Relaxed structures from a DFT study of a Ge vacancy near the interface of SiO2 on relaxed Si0.25Ge0.75(001)

They can include metastable forms and reference structures, such as a clean host or a free molecule. Learned potentials proposed many of the starting structures, and made any amorphous part.

A periodic cell (Ge139H8O144Si132, charge +1, net moment 1 μB), relaxed in HSE06:
423
Lattice="11.2212 11.2212 0 -11.2212 11.2212 0 0.0683 0.5976 30.4881" pbc="T T T"
H 2.69 19.713 0.011
O -0.639 5.58 0.123
O -0.62 16.825 0.153
O -0.065 0.341 0.377
O -0.081 11.541 0.369
Ge 1.678 7.437 0.476
O -5.826 9.302 0.463
O 5.399 9.307 0.468
O -7.626 11.111 0.508
O 3.608 11.129 0.46
Ge -4.538 12.403 0.499
Ge 6.699 12.413 0.52
Ge 1.664 18.722 0.559
Si 4.816 4.841 0.725
Si -4.535 6.384 0.737
Si 4.785 16.06 0.717
Si 0.988 1.512 0.814
Si -1.132 10.375 0.826
Si 0.982 12.707 0.799
Si -4.52 17.621 0.751
Si -1.578 4.509 0.899
Si 10.097 10.414 0.86
Si -1.566 15.742 0.906
Si -5.332 8.377 1.723
Si 5.899 8.389 1.73
Si 2.77 11.601 1.815
Ge 2.921 5.835 1.862
Si -8.444 11.648 1.851
Ge -5.521 14.18 1.93
Ge 5.651 14.167 1.921
Ge 2.895 17.055 1.879
Ge 0.106 8.644 1.957
Ge -2.871 11.419 2.028
Ge -0.152 3.058 2.118
Ge 8.366 11.437 2.075
Ge -0.153 14.265 2.099
Ge 0.106 19.967 2.073
Ge -2.904 5.76 2.329
Ge -2.881 17.001 2.34
Ge 1.48 4.42 3.328
Ge -6.939 7.29 3.278
Ge 4.3 7.286 3.279
Ge -4.149 9.819 3.318
Ge 7.067 9.836 3.337
Ge 1.59 10.025 3.306
Ge 4.164 12.838 3.329
Ge -7.032 12.873 3.346
Ge 1.46 15.632 3.334
Ge -1.355 7.279 3.419
Ge -9.63 10.172 3.46
Ge -1.503 12.829 3.506
Ge -1.35 18.527 3.456
Ge -1.486 1.651 3.567
Ge -4.18 15.429 3.587
Ge 6.989 15.431 3.566
Si 2.912 8.625 4.748
Ge -5.604 11.331 4.668
Ge 5.584 11.316 4.685
Ge 0.047 11.363 4.731
Si 2.861 3.054 4.759
Ge 0.036 5.779 4.765
Ge 5.598 5.778 4.767
Si -8.32 8.632 4.763
Si -2.733 8.613 4.832
Si 8.495 8.649 4.849
Si 2.825 14.234 4.763
Ge 0.037 17.011 4.781
Ge 5.554 16.988 4.779
Ge 0.075 0.37 5.025
Si -2.824 2.967 4.982
Si -2.766 14.168 4.987
Ge -4.133 7.138 6.129
Ge 1.477 7.214 6.114
Si -6.951 9.963 6.113
Si 4.229 9.975 6.148
Ge 1.438 12.814 6.132
Ge 1.473 18.446 6.138
Si -1.323 4.321 6.164
Si 4.202 4.391 6.152
Ge 7.077 7.189 6.153
Si -1.345 9.981 6.158
Si 9.858 10.029 6.215
Ge -4.202 12.707 6.186
Ge 6.989 12.704 6.191
Si -1.351 15.606 6.203
Si 4.176 15.593 6.165
Ge 0.094 2.68 7.3
Ge 2.821 5.747 7.545
Ge 5.61 8.579 7.538
Ge 2.846 11.373 7.544
Ge -5.608 14.201 7.523
Ge 5.579 14.18 7.547
Ge -2.724 5.717 7.579
Ge -5.562 8.571 7.562
Ge 0.036 8.588 7.552
Ge -2.733 11.342 7.572
Ge 8.413 11.318 7.615
Ge 0.034 14.202 7.569
Ge -2.759 16.983 7.576
Ge 2.821 16.986 7.567
Ge 0.002 19.801 7.562
Ge -8.245 11.221 7.695
Ge 1.434 4.2 8.841
Ge 9.85 12.771 8.942
Ge -1.375 7.174 8.986
Ge 4.206 7.175 8.97
Ge -4.133 9.937 8.985
Ge 7.016 9.921 9.015
Ge 1.458 9.961 8.994
Ge -6.996 12.847 9.002
Ge -1.372 12.795 8.992
Ge 4.198 12.798 9.009
Ge 7.058 15.533 8.972
Ge -4.162 15.552 8.984
Ge 1.442 15.572 9.007
Ge -1.403 18.407 9.018
Ge 4.226 18.402 8.973
Ge 1.404 21.155 9.033
Ge 0.005 5.64 10.307
Si -2.773 8.558 10.395
Si 2.851 8.564 10.386
Ge -5.565 11.34 10.388
Ge 0.033 11.367 10.408
Ge 5.623 11.367 10.404
Si -8.399 14.201 10.392
Si -2.748 14.182 10.381
Si 2.841 14.205 10.406
Si 8.482 14.17 10.362
Ge -0.007 16.949 10.402
Ge -5.614 16.967 10.369
Ge 5.623 16.96 10.373
Si -2.804 19.794 10.405
Si 2.873 19.776 10.408
Ge 0.002 22.598 10.425
Si -1.392 4.303 11.75
Ge 1.453 7.085 11.7
Si -1.405 9.946 11.723
Si 4.23 9.945 11.748
Si -6.981 9.954 11.748
Si -7.014 15.579 11.747
Si -1.424 21.167 11.741
Ge -4.188 7.166 11.768
Ge -9.765 12.814 11.8
Ge -4.14 12.817 11.782
Ge 1.459 12.82 11.802
Ge 7.091 12.795 11.773
Si -1.401 15.54 11.776
Si 4.219 15.577 11.758
Ge -4.202 18.386 11.778
Ge 1.444 18.356 11.765
Ge -0.037 8.495 13.046
Ge -2.788 5.702 13.13
Ge -8.311 11.373 13.149
Ge 2.908 11.367 13.145
Ge 5.666 14.261 13.148
Ge -2.8 16.931 13.145
Ge -0.043 19.756 13.088
Ge 0.016 2.997 13.218
Ge 2.824 5.693 13.196
Ge -5.633 8.562 13.188
Ge 5.577 8.565 13.19
Ge -2.736 11.341 13.169
Ge 8.484 11.349 13.186
Ge 0.015 14.22 13.218
Ge -5.576 14.265 13.151
Ge 2.835 16.921 13.204
Ge 1.396 9.919 14.387
Ge 1.396 21.166 14.413
Ge -1.383 7.073 14.537
Ge -1.388 18.299 14.549
Ge 4.125 7.181 14.627
Ge -4.13 9.908 14.574
Ge 7.086 9.903 14.577
Ge -6.88 12.814 14.574
Ge -1.385 12.806 14.626
Ge 4.347 12.808 14.566
Ge 9.841 12.805 14.636
Ge 4.13 18.407 14.633
Ge 1.448 4.328 14.724
Ge 1.446 15.552 14.724
Ge -4.226 15.667 14.676
Ge 7.005 15.664 14.671
Si -2.708 8.509 15.922
Si 2.65 8.585 15.917
Ge 0.094 11.316 15.914
Si -2.712 19.734 15.933
Si 2.654 19.814 15.924
Ge 0.098 22.555 15.941
Ge -5.459 11.357 15.992
Ge 5.763 11.356 15.994
Si -8.327 14.083 16.037
Si 2.899 14.084 16.023
Si -2.797 14.226 15.983
Si 8.43 14.228 15.987
Ge 0.011 5.804 16.126
Ge 5.562 5.915 16.131
Ge 0.012 17.027 16.131
Ge 5.57 17.135 16.128
Ge -7.448 10.368 17.026
Ge 3.77 10.364 17.016
Si -0.91 9.507 17.097
Si -9.168 12.079 17.117
Si 2.05 12.076 17.094
Si -0.91 20.729 17.101
Si 0.817 7.823 17.253
Si -4.008 12.77 17.343
Si 7.215 12.769 17.345
Si 0.82 19.046 17.257
Si -4.156 7.376 17.42
Si 7.06 7.374 17.425
Si -6.952 15.512 17.374
Si 4.269 15.511 17.368
Ge -1.309 4.19 17.485
Ge -1.312 15.41 17.482
H -0.286 3.147 17.957
H -0.291 14.364 17.955
O -2.805 12.138 18.293
O 8.418 12.138 18.297
O -3.464 6.258 18.362
O -3.472 17.471 18.364
O 3.3 5.075 18.483
O -4.717 8.534 18.452
O 6.501 8.53 18.46
H -7.246 10.011 18.495
H 3.961 10.008 18.488
Si -5.679 13.886 18.538
Si 5.539 13.884 18.534
O 3.296 16.292 18.476
O -1.325 9.962 18.625
O -1.327 21.178 18.631
O 1.853 12.039 18.75
O -9.359 12.034 18.773
O 1.007 7.699 18.899
O 4.351 12.824 18.938
O 1.008 18.923 18.904
O -6.863 12.825 18.951
Si -2.336 5.486 19.219
Si -2.338 16.706 19.219
Si -2.208 11.091 19.374
Si 9.013 11.087 19.377
O 0.903 5.219 19.643
O 0.901 16.442 19.643
Si -8.291 12.812 19.71
Si 2.921 12.809 19.695
Si 2.39 15.849 19.746
O 2.288 3.049 19.839
Si 2.393 4.629 19.751
O -1.275 6.586 19.776
O 2.283 14.268 19.835
O -1.278 17.81 19.768
Si -4.559 9.155 19.943
Si 6.661 9.154 19.95
O -5.025 14.398 19.924
O 6.186 14.395 19.925
Si 0.324 6.695 19.971
O -3.506 10.371 20.024
O 7.713 10.371 20.027
Si 0.321 17.918 19.973
O -3.077 4.804 20.492
O -6.005 9.69 20.471
O 5.216 9.69 20.477
O -1.253 11.842 20.466
O 9.972 11.83 20.471
O -3.072 16.027 20.499
O -4.071 8.011 20.995
O 7.153 8.013 21.004
Si -4.517 15.483 20.987
Si 6.699 15.482 20.983
O 5.59 16.656 21.046
O 3.002 5.131 21.145
O 3 16.353 21.138
O -5.628 16.654 21.052
O -8.025 12.23 21.174
O 3.186 12.218 21.155
O 3.978 7.52 21.266
O 3.975 18.743 21.264
O 0.669 7.142 21.476
O 0.655 18.363 21.482
Si 4.231 5.987 21.703
Si -6.794 9.004 21.72
Si 4.427 9.002 21.724
Si 4.228 17.209 21.698
Si -0.652 11.49 21.943
Si 10.573 11.48 21.947
O -8.08 9.848 22.186
O 3.138 9.844 22.186
O -1.157 9.98 22.176
O -10.258 11.475 22.177
O 0.958 11.472 22.173
O -1.145 21.192 22.194
Si -8.652 11.36 22.37
Si 2.565 11.356 22.361
O -4.371 14.719 22.386
O 6.848 14.722 22.384
Si -4.283 8.006 22.603
Si 6.94 8.01 22.612
O -5.678 8.803 22.902
O 5.542 8.801 22.907
O -1.289 12.496 23.028
O 9.923 12.479 23.029
Si 0.505 6.904 23.062
Si 0.5 18.127 23.069
O -4.324 6.497 23.16
O -4.314 17.721 23.167
O 4.214 5.842 23.31
O 4.211 17.062 23.305
O -0.199 5.489 23.385
O -3.073 8.7 23.362
O 8.145 8.711 23.373
O -0.2 16.711 23.397
Si -1.552 9.155 23.49
Si -1.553 20.377 23.511
O -0.474 8 23.699
O -0.479 19.217 23.718
O 1.925 7.001 23.808
O -8.112 11.881 23.804
O 3.108 11.884 23.791
O 1.925 18.226 23.804
Si -4.639 14.283 23.911
Si 6.575 14.282 23.906
O -5.996 13.434 24.065
O 5.204 13.456 24.058
O 7.729 13.247 24.343
O -1.349 3.463 24.376
Si -1.859 13.196 24.366
Si 9.337 13.187 24.353
O -3.466 13.273 24.354
O -1.295 14.681 24.433
Si 3.211 6.319 24.489
Si 3.208 17.537 24.485
Si -1.082 5.006 24.648
Si -4.047 5.936 24.657
Si -1.067 16.236 24.675
Si -4.048 17.155 24.664
O -2.449 5.845 24.833
O -1.543 10.061 24.788
O -4.667 15.658 24.787
O 6.567 15.655 24.786
O -2.452 17.047 24.849
O -1.549 21.276 24.816
Si -7.125 12.609 24.868
Si 4.088 12.612 24.859
O 2.811 16.244 25.348
O 2.818 5.029 25.36
O 3.936 7.406 25.432
O 3.936 18.62 25.433
O -4.695 6.999 25.706
O 6.526 7.001 25.71
O -1.407 12.429 25.717
O 9.8 12.442 25.713
O -8.005 13.681 25.683
O 3.199 13.671 25.683
O 4.756 11.591 25.943
O -0.25 5.172 26.014
Si -0.991 10.901 26.004
Si 10.217 10.917 26.022
O -6.471 11.585 25.957
O -0.231 16.455 26.035
O 0.622 10.772 26.12
O 0.608 22.013 26.137
Si 3.24 3.889 26.409
Si -6.031 7.603 26.433
Si 5.19 7.61 26.433
Si 3.228 15.105 26.401
O -6.004 9.166 26.874
O 5.214 9.174 26.869
O -6.549 15.42 27.086
O 4.659 15.414 27.078
Si -6.719 10.588 27.222
Si 4.514 10.603 27.217
O -1.638 10.295 27.358
O 9.576 10.33 27.39
O -8.323 10.431 27.382
O 2.909 10.473 27.397
Si -9.797 11.04 27.515
Si 1.419 11.046 27.505
O 2.203 3.854 27.621
Si -0.489 5.088 27.598
O 2.192 15.075 27.614
Si -0.465 16.365 27.62
O 5.006 6.728 27.779
O -9.873 12.613 27.822
O 1.291 12.621 27.798
O 5.009 17.94 27.776
O -1.991 5.587 27.96
O -1.968 16.866 27.977
O -0.265 3.567 28.148
O -0.267 14.837 28.161
Si -5.966 16.408 28.215
Si 5.237 16.396 28.215
O 0.581 6.099 28.285
O -4.399 16.023 28.339
O 0.604 17.371 28.325
Si 1.192 2.883 28.389
Si 1.173 14.11 28.38
O 6.797 15.99 28.355
Si -0.917 9.76 28.697
O 0.638 10.245 28.677
O -6.203 11.171 28.667
O 5.06 11.178 28.655
Si -0.921 21.007 28.726
O 0.638 21.476 28.694
O -0.873 8.164 28.876
O -0.883 19.412 28.909
Si -3.151 5.443 29.071
Si -3.136 16.698 29.074
Si 0.18 7.089 29.504
Si 0.184 18.356 29.546
O 4.511 16.221 29.65
O -3.688 6.84 29.745
H -3.784 13.56 29.744
O -6.672 16.218 29.658
H 7.469 13.559 29.771
O -3.68 18.088 29.755
O -1.722 10.394 29.939
O 1.565 14.06 29.94
O 1.571 2.862 29.953
O 9.51 10.413 29.981
O -2.546 4.494 30.259
Si -6.121 11.342 30.3
Si 5.124 11.346 30.289
O -2.539 15.743 30.261
H 2.745 9.06 30.429

A periodic cell (Ge139H8O144Si132), relaxed in HSE06:
423
Lattice="11.2212 11.2212 0 -11.2212 11.2212 0 0.0683 0.5976 30.4881" pbc="T T T"
O -0.607 5.527 0.129
O -0.664 16.804 0.143
O -0.088 11.572 0.346
O -0.093 0.323 0.381
Ge 1.661 7.448 0.508
O -5.878 9.279 0.471
O 5.408 9.285 0.471
O 3.65 11.145 0.457
Ge 1.672 18.643 0.524
O -7.659 11.116 0.563
Ge -4.667 12.43 0.612
Ge 6.779 12.375 0.588
Si -4.538 6.379 0.735
Si 4.811 16.022 0.719
Si 0.964 1.484 0.841
Si 4.774 4.825 0.76
Si -1.153 10.416 0.804
Si 0.987 12.719 0.801
Si -4.54 17.582 0.768
Si -1.58 4.495 0.923
Si 10.102 10.371 0.877
Si -1.583 15.704 0.906
Si -5.341 8.365 1.724
Si 5.906 8.371 1.739
Si 2.792 11.618 1.803
Ge 2.899 5.847 1.898
Ge 0.084 8.697 1.947
Si -8.513 11.592 1.911
Ge 5.712 14.153 1.94
Ge 2.911 16.997 1.863
Ge -2.905 11.443 2.023
Ge 0.095 19.855 2.011
Ge -5.723 14.165 2.087
Ge -0.156 14.254 2.115
Ge -0.155 3.039 2.159
Ge 8.453 11.409 2.187
Ge -2.9 5.78 2.328
Ge -2.919 16.929 2.351
Ge -6.896 7.199 3.267
Ge 4.29 7.305 3.291
Ge -4.211 9.861 3.316
Ge 1.587 10.058 3.3
Ge 4.193 12.837 3.328
Ge 1.467 15.609 3.341
Ge 1.425 4.464 3.365
Ge -1.398 7.36 3.397
Ge 7.084 9.803 3.358
Ge -9.607 9.971 3.38
Ge -1.369 18.46 3.436
Ge -1.532 12.837 3.513
Ge -7.29 12.881 3.554
Ge -4.252 15.409 3.629
Ge 7.081 15.388 3.583
Ge -1.292 1.567 3.724
Ge -0.005 5.89 4.738
Si -8.269 8.527 4.734
Si 2.912 8.665 4.75
Ge -5.709 11.327 4.701
Ge 5.618 11.322 4.687
Ge 0.032 11.38 4.732
Ge 5.541 5.777 4.793
Si 8.496 8.582 4.849
Si -2.783 8.661 4.827
Si 2.843 14.22 4.764
Ge 5.611 16.933 4.779
Ge 0.031 16.977 4.784
Si -2.709 2.949 5.016
Si -2.811 14.152 5.003
Si 2.505 3.111 5.063
Ge -10.861 11.301 5.082
Ge -4.156 7.168 6.131
Ge 1.471 7.27 6.118
Si -7.036 9.934 6.134
Si 4.247 10.003 6.15
Ge 1.437 12.819 6.132
Ge 1.475 18.405 6.132
Si -1.302 4.439 6.17
Si 4.122 4.427 6.196
Ge 7.056 7.163 6.167
Si -1.377 10.012 6.157
Ge -4.272 12.708 6.191
Ge 7.045 12.709 6.185
Si -1.375 15.585 6.202
Si 4.203 15.57 6.165
Si -1.317 21.149 6.193
Ge 0.401 3.041 7.179
Ge -8.697 11.311 7.25
Ge -5.609 8.582 7.535
Ge 5.667 8.644 7.538
Ge 2.858 11.392 7.546
Ge -5.707 14.185 7.527
Ge 5.622 14.176 7.542
Ge -2.731 5.782 7.572
Ge 2.855 5.881 7.595
Ge 0.021 8.637 7.552
Ge -2.78 11.356 7.572
Ge 8.542 11.352 7.559
Ge 0.022 14.197 7.569
Ge -2.794 16.943 7.583
Ge 2.835 16.96 7.56
Ge -0.002 19.726 7.596
Ge -1.151 1.627 8.767
Ge -7.223 12.766 8.815
Ge 1.464 4.402 8.935
Ge -4.125 4.327 8.958
Ge -1.396 7.237 8.992
Ge 4.261 7.276 8.993
Ge -4.191 9.951 8.974
Ge 1.458 9.995 8.996
Ge 7.107 9.984 8.988
Ge -1.399 12.8 8.986
Ge 4.225 12.81 9.004
Ge -4.219 15.524 8.978
Ge 1.445 15.561 9.001
Ge -1.424 18.354 9.025
Ge 4.234 18.387 8.965
Ge 1.444 21.133 8.966
Si -2.618 2.963 10.259
Si 2.817 2.997 10.34
Ge -5.694 11.381 10.28
Ge 0.052 22.602 10.343
Ge -0.005 5.758 10.355
Si -2.807 8.604 10.39
Si 2.866 8.623 10.4
Ge 0.021 11.39 10.406
Ge 5.673 11.391 10.386
Si -2.782 14.18 10.375
Si 2.854 14.208 10.401
Ge -0.009 16.927 10.406
Ge -5.615 16.99 10.366
Ge 5.64 16.957 10.36
Si -2.784 19.801 10.392
Si 2.863 19.772 10.371
Si -1.371 4.332 11.733
Ge 1.464 7.157 11.728
Si -6.998 9.956 11.713
Si -1.42 9.971 11.719
Si 4.262 9.988 11.747
Ge -4.212 12.803 11.721
Ge 7.17 12.83 11.709
Si -7.018 15.581 11.72
Si 4.233 15.584 11.748
Ge 1.449 18.358 11.742
Si -1.396 21.197 11.693
Ge -4.191 7.178 11.76
Ge -9.761 12.831 11.761
Ge 1.462 12.834 11.796
Si -1.416 15.53 11.771
Ge -4.194 18.404 11.769
Ge -2.782 5.716 13.116
Ge -0.04 8.546 13.059
Ge -8.313 11.386 13.119
Ge -2.775 11.364 13.138
Ge 2.924 11.394 13.141
Ge -5.582 14.278 13.13
Ge 5.711 14.274 13.109
Ge -2.794 16.944 13.137
Ge -0.03 19.777 13.056
Ge 0.028 3.009 13.194
Ge 2.827 5.706 13.178
Ge -5.643 8.579 13.165
Ge 5.586 8.581 13.184
Ge 8.509 11.363 13.153
Ge 0.011 14.225 13.214
Ge 2.838 16.929 13.19
Ge 1.404 9.953 14.391
Ge 1.401 21.181 14.397
Ge -1.377 7.089 14.527
Ge 4.379 12.833 14.543
Ge -1.379 18.323 14.528
Ge 4.132 7.189 14.617
Ge -4.136 9.912 14.559
Ge 7.103 9.924 14.557
Ge -6.884 12.824 14.554
Ge -1.402 12.811 14.607
Ge 9.852 12.82 14.615
Ge 4.13 18.421 14.619
Ge 1.454 4.339 14.709
Ge 1.45 15.564 14.71
Ge -4.226 15.674 14.658
Ge 7.016 15.679 14.661
Si -2.708 8.521 15.914
Si 2.654 8.596 15.908
Ge 0.09 11.34 15.912
Si -2.706 19.749 15.921
Si 2.654 19.825 15.913
Ge 0.102 22.567 15.928
Ge -5.46 11.368 15.974
Ge 5.775 11.371 15.979
Si -8.325 14.092 16.026
Si 2.914 14.1 16.003
Si -2.799 14.237 15.972
Si 8.438 14.234 15.975
Ge 0.017 5.816 16.114
Ge 5.568 5.92 16.122
Ge 0.014 17.044 16.116
Ge 5.574 17.151 16.117
Ge -7.445 10.379 17.015
Ge 3.777 10.379 17
Si -0.906 9.517 17.087
Si -9.166 12.088 17.109
Si 2.056 12.094 17.08
Si -0.906 20.744 17.094
Si 0.822 7.833 17.248
Si -4.007 12.775 17.331
Si 7.223 12.78 17.339
Si 0.82 19.058 17.252
Si -4.152 7.386 17.418
Si 7.067 7.38 17.415
Si -6.945 15.515 17.366
Si 4.276 15.524 17.357
Ge -1.303 4.2 17.47
Ge -1.313 15.424 17.468
H -0.289 14.381 17.942
H -0.282 3.159 17.951
O -2.802 12.145 18.286
O 8.412 12.147 18.31
O -3.462 6.267 18.364
O -3.463 17.488 18.366
O 3.315 5.077 18.485
O -4.712 8.539 18.459
O 6.502 8.533 18.454
H -7.243 10.02 18.484
H 3.971 10.032 18.474
Si -5.676 13.885 18.531
Si 5.545 13.898 18.523
O 3.307 16.296 18.478
O -1.326 9.965 18.618
O -1.323 21.191 18.627
O 1.862 12.056 18.739
O -9.358 12.039 18.768
O 1.007 7.705 18.898
O 4.361 12.834 18.933
O 1.004 18.927 18.902
O -6.86 12.825 18.952
Si -2.332 5.487 19.21
Si -2.338 16.707 19.218
Si -2.204 11.097 19.364
Si 9.012 11.09 19.379
O 0.908 5.218 19.622
O 0.914 16.446 19.649
Si 2.399 4.631 19.743
Si -8.289 12.813 19.706
Si 2.932 12.815 19.689
Si 2.404 15.854 19.748
O 2.294 3.051 19.839
O -1.272 6.585 19.777
O 2.297 14.274 19.848
O -1.274 17.802 19.781
Si 6.661 9.148 19.945
Si -4.554 9.166 19.946
O -5.023 14.393 19.922
O 6.178 14.412 19.921
Si 0.329 6.691 19.962
O -3.502 10.383 20.023
O 7.718 10.361 20.03
Si 0.326 17.919 19.973
O -3.069 4.802 20.487
O -6 9.7 20.476
O 5.217 9.684 20.474
O -1.244 11.843 20.458
O 9.965 11.829 20.483
O -3.08 16.03 20.498
O -4.063 8.03 21.008
O 7.146 8.002 21
Si -4.52 15.473 20.989
Si 6.704 15.491 20.979
O 2.991 5.137 21.144
O 3.196 12.212 21.147
O 3.017 16.358 21.141
O -5.638 16.637 21.069
O 5.609 16.677 21.052
O -8.031 12.234 21.175
O 3.986 7.515 21.284
O 3.979 18.752 21.263
O 0.68 7.112 21.476
O 0.663 18.368 21.483
Si 4.223 5.979 21.715
Si -6.793 9.012 21.719
Si 4.433 9.002 21.726
Si 4.24 17.22 21.698
Si -0.643 11.482 21.931
Si 10.569 11.481 21.956
O 3.142 9.842 22.186
O -8.084 9.851 22.183
O -1.131 9.964 22.154
O -10.262 11.479 22.183
O 0.967 11.479 22.171
O -1.146 21.193 22.207
Si -8.655 11.363 22.371
Si 2.574 11.357 22.356
O -4.372 14.702 22.387
O 6.842 14.728 22.381
Si -4.279 8.033 22.615
Si 6.938 7.999 22.609
O -5.684 8.813 22.909
O 5.552 8.813 22.909
O -1.296 12.474 23.021
O 9.921 12.477 23.044
Si 0.499 6.877 23.059
Si 0.508 18.124 23.069
O -4.298 6.525 23.175
O -4.344 17.714 23.172
O 4.19 5.829 23.323
O 4.229 17.073 23.306
O -0.19 5.457 23.396
O 8.16 8.672 23.365
O -3.085 8.761 23.372
O -0.206 16.713 23.388
Si -1.543 9.154 23.473
Si -1.549 20.366 23.518
O -0.513 7.956 23.669
O -0.456 19.223 23.727
O 1.908 6.999 23.826
O -8.115 11.877 23.81
O 3.122 11.88 23.788
O 1.933 18.208 23.806
Si -4.64 14.265 23.913
Si 6.571 14.293 23.905
O -5.994 13.412 24.078
O 5.202 13.466 24.071
O 7.722 13.253 24.341
O -1.346 3.45 24.414
Si -1.858 13.18 24.358
Si 9.329 13.179 24.369
O -3.465 13.258 24.358
O -1.3 14.67 24.401
Si 3.195 6.312 24.506
Si 3.22 17.529 24.488
Si -1.075 4.995 24.668
Si -4.038 5.948 24.668
Si -1.078 16.225 24.657
Si -4.063 17.142 24.664
O -2.441 5.84 24.849
O -1.466 10.059 24.768
O -4.676 15.642 24.786
O 6.568 15.668 24.782
O -2.464 17.035 24.828
O -1.574 21.257 24.828
Si -7.132 12.598 24.882
Si 4.094 12.603 24.868
O 2.83 16.225 25.339
O 2.8 5.026 25.382
O 3.931 7.396 25.446
O 3.938 18.609 25.446
O -4.691 7.007 25.72
O 6.517 6.981 25.722
O -1.393 12.42 25.71
O 9.77 12.421 25.728
O -8.012 13.68 25.685
O 3.195 13.651 25.695
O 4.765 11.579 25.949
O -0.24 5.168 26.03
Si -0.953 10.898 26
Si 10.191 10.897 26.037
O -6.494 11.575 25.982
O -0.253 16.431 26.023
O 0.66 10.794 26.134
O 0.582 21.998 26.15
Si 3.227 3.881 26.425
Si 3.233 15.09 26.403
Si -6.034 7.596 26.453
Si 5.185 7.594 26.451
O -6.024 9.157 26.906
O 5.222 9.161 26.881
O -6.564 15.414 27.1
O 4.668 15.391 27.077
Si 4.538 10.599 27.236
O -1.607 10.264 27.337
Si -6.744 10.581 27.253
O 9.55 10.309 27.403
O -8.35 10.417 27.395
O 2.934 10.471 27.43
Si -9.823 11.027 27.529
Si 1.444 11.044 27.532
O 2.199 3.834 27.644
Si -0.476 5.092 27.616
O 2.189 15.076 27.609
Si -0.493 16.334 27.607
O 4.998 6.714 27.797
O -9.896 12.603 27.826
O 1.321 12.613 27.843
O 5.011 17.914 27.784
O -1.978 5.591 27.974
O -1.996 16.829 27.967
O -0.275 14.806 28.14
O -0.263 3.573 28.174
Si -5.982 16.392 28.24
Si 5.254 16.369 28.215
O 0.591 6.115 28.29
O -4.419 15.993 28.348
O 6.818 15.976 28.339
O 0.572 17.34 28.31
Si 1.185 2.867 28.415
Si 1.177 14.114 28.39
Si -0.91 9.75 28.7
O 0.65 10.224 28.681
O -6.247 11.173 28.701
O 5.104 11.177 28.665
Si -0.947 20.989 28.742
O 0.61 21.468 28.708
O -0.881 8.159 28.921
O -0.895 19.393 28.911
Si -3.143 5.434 29.078
Si -3.151 16.66 29.081
Si 0.185 7.08 29.53
Si 0.164 18.32 29.538
O -3.691 6.829 29.741
O -6.685 16.197 29.684
O 4.544 16.172 29.652
H 7.568 13.505 29.84
O -3.701 18.044 29.77
O -1.728 10.427 29.911
H -4.013 13.722 29.875
O 1.564 2.826 29.977
O 9.482 10.396 29.995
O 1.559 14.102 29.951
O -2.549 4.49 30.273
Si -6.169 11.334 30.341
Si 5.17 11.338 30.306
O -2.542 15.696 30.252
H 2.74 9.053 30.449
H 2.743 20.255 30.464
